First-principles data

MACE-MPA-0 (machine-learned potential) gives Cu3Ni2 [C2/m] a bulk modulus of 152 GPa.
MACE-MPA-0 (machine-learned potential) gives ordered Sn0.5Si0.375Ge0.125O2 [Immm] a bulk modulus of 216 GPa.
PET-OMAD-S (machine-learned potential) gives B2NP [P-4m2] a bulk modulus of 224 GPa.
GGA-PBEsol predicts that Cd2TeSe [P-4m2] has a bulk modulus of 46 GPa.
SevenNet-l3i5 (machine-learned potential) predicts that SSiTe [I212121] has a bulk modulus of 18 GPa.
GGA-PBE predicts that half-Heusler NiSiTi has a bulk modulus of 156 GPa.
GGA-PBEsol predicts that ordered Al0.75In0.25As [P-43m] has a bulk modulus of 68 GPa.
PET-OMat-S (machine-learned potential) gives ordered HgSe0.4Te0.6 [Imm2] a bulk modulus of 37 GPa.
SevenNet-l3i5+D3(BJ) (machine-learned potential) gives ScAlO3 [R3c] a bulk modulus of 194 GPa. In experiments on ScAlO3 (orthorhombic perovskite, Pnma), the bulk modulus is 232 GPa (298 K).
PET-OMat-S (machine-learned potential) gives AuCoSi2 [Pmc21] a bulk modulus of 137 GPa.
PET-OMat-S (machine-learned potential) predicts that AsBaBr [Cc] has a bulk modulus of 26 GPa.
PET-MAD-S 1.6 (machine-learned potential) predicts that Ga2Al2Sb3As [P3m1] has a bulk modulus of 55 GPa.
GGA-PBE predicts that Cd3Mg3S3SeTe2 [P31m] has a bulk modulus of 44 GPa.
GGA-PBEsol gives NiPdSi [Amm2] a bulk modulus of 188 GPa.
SevenNet-l3i5 (machine-learned potential) predicts that HfO8SnZr2 [P-1] has a bulk modulus of 196 GPa.
PET-MAD-S 1.6 (machine-learned potential) gives ordered GaSb0.25P0.75 [P-43m] a bulk modulus of 69 GPa.